Calculated properties

Cd2Pt2SeTe3 (No. 139)
functional: r²SCAN
density of states within about 0.2 eV of the Fermi level: 0.410 states/eV per atom

Bi2SnCd (No. 123)
functional: GGA-PBEsol
density of states within about 0.2 eV of the Fermi level: 0.558 states/eV per atom
mean Fermi velocity: 8.516 10⁵ m/s

SnV2 (No. 139)
functional: HSE
density of states within about 0.2 eV of the Fermi level: 0.372 states/eV per atom
mean Fermi velocity: 5.405 10⁵ m/s

Sc2SiS (R-3m)
functional: HSE
density of states within about 0.2 eV of the Fermi level: 0.192 states/eV per atom
mean Fermi velocity: 6.176 10⁵ m/s

Al3Co2 (No. 164)
functional: HSE
density of states within about 0.2 eV of the Fermi level: 0.506 states/eV per atom

CoTa (No. 62)
functional: HSE
density of states within about 0.2 eV of the Fermi level: 0.269 states/eV per atom

Au3CuEu2Si4 (No. 21)
functional: GGA-PBEsol
density of states within about 0.2 eV of the Fermi level: 1.159 states/eV per atom
spin polarisation near the Fermi level: 76.43 %
largest spin moment on one atom: 6.445 μB

CdMgTeSe (No. 123)
functional: MS2
density of states within about 0.2 eV of the Fermi level: 0.122 states/eV per atom

Ru3Nb2Ti3 (No. 65), +4.5% shear strain between [010] and [100]
functional: v2-sregTM
density of states within about 0.2 eV of the Fermi level: 0.734 states/eV per atom

A15 PtCr3
functional: r2SCAN+rVV10
density of states within about 0.2 eV of the Fermi level: 1.404 states/eV per atom

Sc2YSi4 (No. 71)
functional: WC
density of states within about 0.2 eV of the Fermi level: 0.328 states/eV per atom

Ru4VSc3 (No. 166), -1.5% biaxial strain in the (0001) plane
functional: WC
density of states within about 0.2 eV of the Fermi level: 0.575 states/eV per atom